DFT (PBEsol) gives NpPt2 in Fd-3m a K0 of 200 GPa.

SevenNet-l3i5 (machine-learned potential) predicts that hexagonal CuGdO2 in P6_3/mmc, #194 has a K0 of 111 GPa.

MACE-MPA-0 (machine-learned potential) gives HfZr2NiSi4 in Pm a K0 of 129 GPa.

DFT (PBEsol) gives tetragonal MnTl3Cl5 in I4/mcm, #140 a K0 of 21 GPa.